DFT results

Within DFT-HSE06, InGa2Sb3 (I-4m2, #119) (at p = 2 GPa) is found to have a calculated minimum direct band gap of 0.742 eV.
Within DD-r2SCANH, Na2ZnO2 (I4/mmm) is found to have a calculated minimum direct band gap of 4.747 eV.
AlB2N3 (Cmc21, #36) was studied in MN12-SX, where its calculated minimum direct band gap equals 6.294 eV.
Within DFT-HSE06, 2H-ZnS ((10-10) in-plane biaxial strain of +2%, no out-of-plane cell relaxation) is found to have a calculated minimum direct band gap of 3.190 eV. When unstrained ZnS (2H, P63mc) is measured, the band gap is 3.91 eV (2 K, gap at Gamma).